Q: What does PBEsol on r2SCAN+rVV10 geometries give for Ruddlesden-Popper Sr2TiO4 with 1 La for Sr and 1 Na for Sr in 4 formula units (lowest arrangement found, stress-free, space group Cm, the ideal Ruddlesden-Popper cell's axes a ≤ b) (remark: not checked against measurements)?
A: The average a-axis dynamical effective charge of strontium is 2.37 e, the average Born dynamical charge of Sr along b is 2.37 e, the ⟨Z*cc⟩ of Sr is 2.73 e, the average a-axis dynamical effective charge of titanium is 6.86 e, the average Born dynamical charge of Ti along b is 6.85 e and the ⟨Z*cc⟩ of Ti is 4.91 e.

Q: What does PBEsol on r2SCAN+rVV10 geometries give for Sr₂TiO₄ in the Ruddlesden-Popper structure ((001)-oriented film under +2% biaxial strain, space group I4/mmm, axes of the ideal Ruddlesden-Popper cell with a ≤ b) (remark: not checked against measurements)?
A: The average a-axis dynamical effective charge of strontium is 2.36 e, the average Born dynamical charge of Sr along b is 2.36 e, the ⟨Z*cc⟩ of Sr is 2.74 e, the average a-axis dynamical effective charge of titanium is 6.80 e, the average Born dynamical charge of Ti along b is 6.80 e and the ⟨Z*cc⟩ of Ti is 5.34 e.

Q: What does PBEsol on r2SCAN+rVV10 geometries give for a SrTiO₃–BaZrO₃ perovskite superlattice with (001) orientation (2 and 2 cation planes in turn, stress-free, space group Pc, pseudocubic axes a ≤ b) (remark: not checked against measurements)?
A: The average a-axis dynamical effective charge of strontium is 2.58 e, the average Born dynamical charge of Sr along b is 2.58 e, the ⟨Z*cc⟩ of Sr is 2.48 e, the average a-axis dynamical effective charge of barium is 2.73 e, the average Born dynamical charge of Ba along b is 2.73 e and the ⟨Z*cc⟩ of Ba is 2.84 e.

Q: What does PBEsol on r2SCAN+rVV10 geometries give for SrTiO₃ (perovskite, 4 f.u.) with 1 In-for-Ti and 1 Nb-for-Ti substitutions (minimum-energy configuration among those sampled, fully optimized, P1 symmetry, a ≤ b ≤ c in pseudocubic notation) (remark: not checked against measurements)?
A: The average a-axis dynamical effective charge of strontium is 2.51 e, the average Born dynamical charge of Sr along b is 2.53 e, the ⟨Z*cc⟩ of Sr is 2.61 e, the average a-axis dynamical effective charge of titanium is 6.46 e, the average Born dynamical charge of Ti along b is 6.48 e and the ⟨Z*cc⟩ of Ti is 6.09 e.

Task: estimate the PBEsol on r2SCAN+rVV10 geometries result for perovskite SrHfO3 ((001) film at -2% biaxial strain, space group P21/m, pseudocubic axes a ≤ b) (remark: not checked against measurements).
Answer: average a-axis dynamical effective charge of strontium 2.44 e, average Born dynamical charge of Sr along b 2.48 e, ⟨Z*cc⟩ of Sr 2.62 e, average a-axis dynamical effective charge of hafnium 5.78 e, average Born dynamical charge of Hf along b 5.76 e and ⟨Z*cc⟩ of Hf 5.61 e

Task: estimate the PBEsol on r2SCAN+rVV10 geometries result for perovskite-type SrHfO₃ with 1 Sr atom and 1 O atom removed from a cell of 8 formula units (lowest in energy of the configurations tested, no applied stress, space group Pm, referred to pseudocubic axes a ≤ b ≤ c) (remark: not checked against measurements).
Answer: average a-axis dynamical effective charge of strontium 2.47 e, average Born dynamical charge of Sr along b 2.46 e, ⟨Z*cc⟩ of Sr 2.48 e, average a-axis dynamical effective charge of hafnium 5.66 e, average Born dynamical charge of Hf along b 5.72 e and ⟨Z*cc⟩ of Hf 5.18 e

Q: What does PBEsol on r2SCAN+rVV10 geometries give for perovskite-phase SrTiO₃ with Zr occupying 6 of the Ti sites in 8 formula units (single quasirandom supercell with P21 symmetry at zero stress, pseudocubic axes a, b, c from shortest to longest) (remark: not checked against measurements)?
A: The average a-axis dynamical effective charge of strontium is 2.53 e, the average Born dynamical charge of Sr along b is 2.54 e, the ⟨Z*cc⟩ of Sr is 2.47 e, the average a-axis dynamical effective charge of zirconium is 6.11 e, the average Born dynamical charge of Zr along b is 6.11 e and the ⟨Z*cc⟩ of Zr is 5.97 e.

Q: What does PBEsol on r2SCAN+rVV10 geometries give for perovskite-phase SrTiO₃ with Zr occupying 2 of the Ti sites in 8 formula units (single quasirandom supercell relaxed to zero stress, Cc, pseudocubic axes ordered a ≤ b ≤ c) (remark: not checked against measurements)?
A: The average a-axis dynamical effective charge of strontium is 2.55 e, the average Born dynamical charge of Sr along b is 2.55 e, the ⟨Z*cc⟩ of Sr is 2.52 e, the average a-axis dynamical effective charge of zirconium is 6.58 e, the average Born dynamical charge of Zr along b is 6.58 e and the ⟨Z*cc⟩ of Zr is 6.06 e.

Task: estimate the PBEsol on r2SCAN+rVV10 geometries result for Sr₅Ti₄O₁₃ in the Ruddlesden-Popper structure ((001) film at +3% biaxial strain, space group Cmc21, the ideal Ruddlesden-Popper cell's axes a ≤ b) (remark: not checked against measurements).
Answer: average a-axis dynamical effective charge of strontium 2.51 e, average Born dynamical charge of Sr along b 2.51 e, ⟨Z*cc⟩ of Sr 2.62 e, average a-axis dynamical effective charge of titanium 5.93 e, average Born dynamical charge of Ti along b 5.93 e and ⟨Z*cc⟩ of Ti 6.29 e

Q: What does PBEsol on r2SCAN+rVV10 geometries give for perovskite SrTiO3 with 1 Zn for Ti and 1 O vacancy in 8 formula units (lowest arrangement found, stress-free, space group P1, pseudocubic axes a ≤ b ≤ c) (remark: not checked against measurements; its symmetry isn't settled)?
A: The average a-axis dynamical effective charge of strontium is 2.61 e, the average Born dynamical charge of Sr along b is 2.49 e, the ⟨Z*cc⟩ of Sr is 2.51 e, the average a-axis dynamical effective charge of titanium is 6.53 e, the average Born dynamical charge of Ti along b is 6.72 e and the ⟨Z*cc⟩ of Ti is 6.76 e.

Task: estimate the PBEsol on r2SCAN+rVV10 geometries result for SrTiO₃ (perovskite, 8 f.u.) with 1 La-for-Sr and 1 Li-for-Sr substitutions (lowest arrangement found, stress-free, space group Amm2, pseudocubic axes a ≤ b ≤ c) (remark: not checked against measurements).
Answer: average a-axis dynamical effective charge of strontium 2.49 e, average Born dynamical charge of Sr along b 2.57 e, ⟨Z*cc⟩ of Sr 2.57 e, average a-axis dynamical effective charge of lithium 1.28 e, average Born dynamical charge of Li along b 1.20 e and ⟨Z*cc⟩ of Li 1.20 e

Task: estimate the PBEsol on r2SCAN+rVV10 geometries result for perovskite SrHfO3 with 4 Ca for Sr in 8 formula units (one quasi-random cell, stress-free, space group Pm, pseudocubic axes a ≤ b ≤ c) (remark: not checked against measurements).
Answer: average a-axis dynamical effective charge of strontium 2.43 e, average Born dynamical charge of Sr along b 2.54 e, ⟨Z*cc⟩ of Sr 2.44 e, average a-axis dynamical effective charge of calcium 2.42 e, average Born dynamical charge of Ca along b 2.40 e and ⟨Z*cc⟩ of Ca 2.59 e

Task: estimate the PBEsol on r2SCAN+rVV10 geometries result for RP-phase Sr₄Ti₃O₁₀ co-doped with 1 La at the Sr site and 1 Al at the Ti site per 2 f.u. (lowest arrangement found, stress-free, space group C2, the ideal Ruddlesden-Popper cell's axes a ≤ b) (remark: not checked against measurements).
Answer: average a-axis dynamical effective charge of strontium 2.44 e, average Born dynamical charge of Sr along b 2.48 e, ⟨Z*cc⟩ of Sr 2.74 e, average a-axis dynamical effective charge of lanthanum 4.43 e, average Born dynamical charge of La along b 4.11 e and ⟨Z*cc⟩ of La 3.98 e

Task: estimate the PBEsol on r2SCAN+rVV10 geometries result for rock-salt MgO with 2 Sr for Mg in 16 formula units (one quasi-random cell, stress-free, space group Fmmm, pseudocubic axes a ≤ b ≤ c) (remark: not checked against measurements).
Answer: average a-axis dynamical effective charge of strontium 2.46 e, average Born dynamical charge of Sr along b 2.46 e, ⟨Z*cc⟩ of Sr 2.38 e, average a-axis dynamical effective charge of magnesium 2.01 e, average Born dynamical charge of Mg along b 2.01 e and ⟨Z*cc⟩ of Mg 2.02 e

Task: estimate the PBEsol on r2SCAN+rVV10 geometries result for Sr₃Ti₂O₇ in the Ruddlesden-Popper structure ((001) film clamped to the lattice of SrVO3, space group Ccce, the ideal Ruddlesden-Popper cell's axes a ≤ b) (remark: not checked against measurements).
Answer: average a-axis dynamical effective charge of strontium 2.45 e, average Born dynamical charge of Sr along b 2.45 e, ⟨Z*cc⟩ of Sr 2.67 e, average a-axis dynamical effective charge of titanium 7.28 e, average Born dynamical charge of Ti along b 7.28 e and ⟨Z*cc⟩ of Ti 5.60 e

Task: estimate the PBEsol on r2SCAN+rVV10 geometries result for a B1-SrO/B1-BaO (110) superlattice (2 and 2 cation planes in turn, stress-free, space group Pmmn, pseudocubic axes a ≤ b) (remark: not checked against measurements).
Answer: average a-axis dynamical effective charge of strontium 2.51 e, average Born dynamical charge of Sr along b 2.51 e, ⟨Z*cc⟩ of Sr 2.37 e, average a-axis dynamical effective charge of barium 2.69 e, average Born dynamical charge of Ba along b 2.69 e and ⟨Z*cc⟩ of Ba 2.91 e

Task: estimate the PBEsol on r2SCAN+rVV10 geometries result for Ruddlesden-Popper Sr₃Ti₂O₇ with 1 Ti replaced by Hf per 2 formula units (stress-free, space group C2, the ideal Ruddlesden-Popper cell's axes a ≤ b) (remark: not checked against measurements).
Answer: average a-axis dynamical effective charge of strontium 2.42 e, average Born dynamical charge of Sr along b 2.42 e, ⟨Z*cc⟩ of Sr 2.71 e, average a-axis dynamical effective charge of hafnium 6.34 e, average Born dynamical charge of Hf along b 6.34 e and ⟨Z*cc⟩ of Hf 5.48 e

Task: estimate the PBEsol on r2SCAN+rVV10 geometries result for perovskite-phase SrTiO₃ with Ba occupying 4 of the Sr sites in 8 formula units (one quasi-random cell, (001) film at -3% biaxial strain, space group P42mc, pseudocubic axes a ≤ b) (remark: not checked against measurements; for one orientation of the dopants).
Answer: average a-axis dynamical effective charge of strontium 2.58 e, average Born dynamical charge of Sr along b 2.58 e, ⟨Z*cc⟩ of Sr 2.66 e, average a-axis dynamical effective charge of barium 2.71 e, average Born dynamical charge of Ba along b 2.71 e and ⟨Z*cc⟩ of Ba 2.95 e